Within hybrid DFT (HSE06), KNaMnCl$_6$ (space group No. 5) (spins parallel) is found to have a theoretical band gap of 2.53 eV.